Calculated properties

At the r²SCAN level, a Zn atom (bonded to 4 O; 2.89 Å from the defect) at an O vacancy holding one H (charge -1; as H on metal; the missing O was bonded to 1 In, 1 Ga and 2 Zn; nearest metals In at 1.4 Å, In at 2.1 Å, In at 2.1 Å, Zn at 3.0 Å and Ga at 3.4 Å) in amorphous indium gallium zinc oxide with an atomic ratio of In:Ga:Zn = 4:2:3 (remark: not checked against measurements; a learned potential made the glass; metals trap two of the electrons, and in HSE06 such forms are almost never as stable as charge +1; without the cell's charged background, about 0.2 eV higher per unit of positive charge; with the core hole its sign may differ) shows a Zn 1s BE shift (initial state only) vs. mean Zn BE of the defect-free film of 0.11 eV and a Zn 1s binding energy shift in the initial-state approximation, relative to the same atom without the defect of -0.24 eV.
At the r2SCAN+rVV10 level, one In adatom on free-standing graphene containing a V3 triple vacancy (at its adsorption site) (remark: this method missed its lab check) shows a normal distance to the central plane of the 2D layer of 1.91 angstrom.
According to HSE06 on r2SCAN geometries, an O atom (bonded to 3 In and 1 Zn; 2.99 Å from the defect) at an O vacancy holding one H (charge +1; as H on metal; the missing O was bonded to 2 In and 1 Zn; nearest metals In at 2.0 Å, Zn at 2.1 Å, In at 2.2 Å, In at 3.1 Å and Zn at 3.7 Å) in amorphous In-Zn oxide (In:Zn = 1:1) (remark: such values missed their lab check; a learned potential made the glass) has a C_Q(¹⁷O) of 2.12 MHz.
At the RPBE on r2SCAN+rVV10 geometries level, one Sc atom on free-standing pristine hexagonal bilayer SiO2 (remark: the same calculation in r2SCAN+rVV10 missed its lab check) shows a binding energy at the most stable site, relative to the free atom (positive = bound) of -0.44 eV and a relative energy of the permeation transition state (reference: isolated atom) of 1.61 eV.
At the ωB97M(2) with measured sublimation enthalpies and rev-vdW-DF2's formation energy of the solid level, the reaction Mo(N(CH3)2)4(g) + 2 SiH4(g) → MoSi2(s) + 4 CH3NCH2(g) + 6 H2(g) (remark: the same calculation in ωB97M-V missed its lab check) shows a ΔH_rxn(298 K) of 0.54 eV.
At the ωB97M-V/C-PCM//B3LYP-D4 with no outer waters level, the anation of aqueous [AuCl(H2O)3]²⁺ by Cl⁻ yielding [AuCl2(H2O)2]⁺ + H2O (remark: the same calculation in ωB97M-V/SMD missed its lab check) shows a log10 K_assoc at T = 25 °C of 29.4.
At the r2SCAN+rVV10 level, the reaction N-H* + Hf(NMe2)4 → N-Hf(NMe2)3* + HNMe2 (first ligand exchange) on TiN(111), with a full layer of NH in the places of the next N (in-plane supercell area 0.93 nm²) (remark: not checked against measurements; includes a rearrangement after desorption) shows a desorption energy of the gas-phase product of -0.64 eV.
At the optB88-vdW//rev-vdW-DF2 level, breakdown of Ru(CO)2* into Ru(CO)* and CO* on an Ru(0001) surface carrying a preadsorbed O layer of 11.8 atoms per nm² (slab cell with a surface area of 1.02 nm²) (remark: this method puts whole depositions too far uphill) shows a reaction energy for separately adsorbed reactants and products of -0.16 eV.
According to PBEsol ΔSCF on r2SCAN+rVV10 geometries, a surface Ga atom (bonded to 3 O, and to O of the adsorbate; 1.2 Å below the adsorbate-free surface's top heavy atom) beside reacted MeOH (split into CH3O (on Ga) and H (on O)) on amorphous InGaZnO4 with a surface OH density of 6.9 nm⁻² (coverage = 0.86/nm2) (remark: its lab check passed, but had no case like this; one small patch, and a learned potential made the glass; the surface is metastable, as it has a lower form; its calibration, in a metal, may not carry over; other products may be lower) has a BE(Ga 2p3/2) relative to E_vac of the surface prior to adsorption (single-line experimental calibration) of 1121.86 eV.
According to RPA+rSE@PBEsol//r2SCAN+rVV10, HF adsorbate on Si(111) with a complete Si–OH termination layer (molecular adsorption, coverage 0.87 nm⁻²) (remark: not checked against measurements; an idealized termination) has an adsorption energy, negative when adsorption is favourable of -0.76 eV.
According to RPBE + Boltzmann transport, CrB-type HfAl (remark: the same calculation in r2SCAN missed its lab check) has an electron mean free path λ along a at 295 K, from the ρλ product and the phonon-limited resistivity of 4.27 nm, a b-axis electron mean free path at 295 K, ρλ/ρph of 4.52 nm, an electron mean free path λ along c at 295 K, from the ρλ product and the phonon-limited resistivity of 5.06 nm, a λe along a (current-weighted, T = 295 K) of 4.94 nm, a λe along b (current-weighted, T = 295 K) of 4.61 nm and a current-weighted electron mean free path along the c axis at 295 K of 5.41 nm.
At the r2SCAN+rVV10 level, the ligand transfer O* + COF2 → O-COF* + F*, which hands F to a top Mo atom (originally bonded to 6 O) on clean α-MoO3(010) surface (1.29 nm² slab cell) (remark: the slab may be too thin) shows a q_Bader(Mo, reacting atom) at the TS of 2.84 e, a q_Bader(O, reacting atom) at the TS of -0.81 e, a q_Bader(C, reacting atom) at the TS of 2.30 e and a q_Bader(F, reacting atom) at the TS of -0.61 e.
At the scalar-relativistic MP2 level, an isolated system of one neutral xenon atom and one neutral lead atom (lowest state found, E(AB) − E(A) − E(B)) (remark: not checked against measurements; lacks spin-orbit coupling, which matters here) shows a pair interaction energy at an interatomic distance of 1.2 Å of 171.8 eV, a pair interaction energy at an interatomic distance of 1.3 Å of 116.6 eV, a pair interaction energy at an interatomic distance of 1.4 Å of 80.61 eV, a pair interaction energy at an interatomic distance of 1.5 Å of 56.46 eV, a pair interaction energy at an interatomic distance of 1.6 Å of 39.89 eV and a pair interaction energy at an interatomic distance of 1.8 Å of 20.16 eV.
At the r2SCAN+rVV10//rev-vdW-DF2 level, an adlayer of HCOO on Ni(111) (0.85 nm² cell) (remark: not checked against measurements) shows an E_f/adsorbate (mean) at 8.3 per nm², gas references H2O, CH4 and H2 of 1.21 eV and an E_f/adsorbate (mean) at 9.4 per nm², gas references H2O, CH4 and H2 of 1.39 eV.
At the ωB97X-D3(BJ) level, gaseous Ir(NH2)2⁻ (singlet, anion of: diamidoiridium) shows a zero-point energy of 1.360 eV and a highest vibrational frequency in the harmonic approximation of 3578 cm^-1.
According to GGA-PBEsol, a lone Cu adatom on Cu(111) precovered with 0.25 ML of O (remark: not checked against measurements; the added element's arrangement is assumed) has a minimum activation energy for surface diffusion by hopping of 0.941 eV.
At the GGA-PBEsol level, TiOsSi (space group Ima2) (structure optimized with r2SCAN, axes chosen so that b > a > c) shows a vF (Fermi-surface average) of 2.78 ×10⁵ m/s.
According to PBE0-D3(BJ), the gas-phase reaction WO2(OiPr)2 → WO2(OiPr) + OiPr (remark: not checked against measurements) has a ΔH_diss(298 K) of the bond of 443.4 kJ mol⁻¹ and a reaction entropy ΔSr (298 K, 1 bar) of 203 J/(mol K).
At the DD-PBE0 level, oxygen interstitial defect in a-In-Zn-O, In/Zn = 1/5 (at a site where it rests at charge 0 as a peroxide ion, with O bonded to Zn at 1.99 Å, Zn at 2.01 Å, Zn at 2.30 Å, and O bonded to Zn at 1.96 Å, Zn at 2.05 Å, Fermi level at the conduction band minimum, against ½O2) (remark: a learned potential made the glass; not checked against measurements, and a related check on crystals missed; one site in one model) shows an E_f (q = 0) of 0.86 eV and an E_f (q = -2) of -0.50 eV.
At the non-spin-polarized r2SCAN+rVV10//rev-vdW-DF2 level, the reaction SiH2OCH(CH3)2* → SiHOCH(CH3)2* + H* on C49-TiSi2(021) (remark: the same calculation in rev-vdW-DF2 missed its lab check; these minima needn't be the lowest) shows an intrinsic forward barrier from the minimum immediately before the transition state of 0.538 eV and a reverse activation energy relative to the adjacent product-side local minimum of 0.050 eV.
According to optB88-vdW//rev-vdW-DF2, OH on O/Mo(110) at an O precoverage of 8.0 atoms/nm² (slab cell with a surface area of 1.12 nm²) (remark: the same calculation in rev-vdW-DF2 missed its lab check on clean surfaces) has a formation energy relative to H2O(g) and H2(g) of -1.23 eV and a shift in adsorption energy vs. the clean surface (positive if weaker) of 0.24 eV.
According to r2SCAN on r2SCAN+rVV10 geometries, a freestanding (101)-oriented Hf0.5Zr0.5O2 thin film 3 cation layers thick, cut from the ferroelectric orthorhombic Pca2_1 phase (polarization axis c, Hf/Zr/Hf/Zr plane sequence, bare slab, positive and negative faces refer to the as-cut polarization) (remark: not checked against measurements) has an energy of the uncleaved crystal above the bulk monoclinic phase (space group P21/c) of 54.6 meV per cation.
According to r²SCAN, a Ge atom occupying a N lattice site in beta-trisilicon tetranitride (space group P6_3/m) (most stable configuration of each charge state) (remark: not checked against measurements) has a lowest eigenvalue of the elastic dipole tensor in charge state +1, with the Fermi level at the VBM (positive for lattice expansion) of 4.5 eV, an intermediate principal value of the elastic dipole tensor (positive = expansive) for charge state +1, Fermi level at the VBM of 35.9 eV and a largest principal value of the elastic dipole tensor in charge state +1 with the Fermi level at the VBM (positive for lattice expansion) of 35.9 eV.
At the r²SCAN level, an O atom (neighbours Ga at 1.85 Å (which has 4 O), Zn at 1.90 Å (4 O), Ga at 1.90 Å (4 O)) in amorphous In-Ga-Zn oxide (In:Ga:Zn = 1:3:6) (defect-free, quenched sample 4) (remark: not checked against measurements; a learned potential made the glass) shows an O 1s BE shift (initial state only) vs. mean O BE of the defect-free film of 0.36 eV.